Formula, Space group, System, Functional, Remark, Result
Ga4As3Sb, R3m, (0001) in-plane biaxial strain of -0.8%, GFN1-xTB (tight binding), -, E_strain 1.179 meV per atom; avg. in-plane stress (+ = tension) -0.933 GPa
Hf2Ti3N5, C2/m, "+2% biaxial strain in the (001) plane, other dimensions held", PET-MAD-S 1.6 (machine-learned potential), -, E_strain 14.45 meV per atom; avg. in-plane stress (+ = tension) 10.59 GPa
In5Cl9, R-3c, -2.4% biaxial strain in the (0001) plane, PET-OMAD-S (machine-learned potential), -, E_strain 3.815 meV per atom; avg. in-plane stress (+ = tension) -1.023 GPa
InN, F-43m, (111) in-plane biaxial strain of +3%, PET-MAD-S 1.6 (machine-learned potential), -, E_strain 23.46 meV per atom; avg. in-plane stress (+ = tension) 7.659 GPa
orthorhombic tridymite (SiO2), C2221, (001) in-plane biaxial strain of -1.2%, PBE+D3(BJ), -, E_strain 1.045 meV per atom; avg. in-plane stress (+ = tension) -1.124 GPa
Al3GaP2As2, Pm, uniaxial [001] strain of +2.4%, PET-OMAD-S (machine-learned potential), -, E_strain 4.098 meV per atom; uniaxial normal stress (compression negative) 2.561 GPa
In2AlGaO6, R3, "-3% biaxial strain in the (0001) plane, other dimensions held", revPBE, -, E_strain 30.02 meV per atom; avg. in-plane stress (+ = tension) -15.18 GPa
MoZrP, P-62m, (0001) in-plane biaxial strain of +0.8%, optB88-vdW, doubtful: it includes the strain energy of another functional's geometry, E_strain -7.294 meV per atom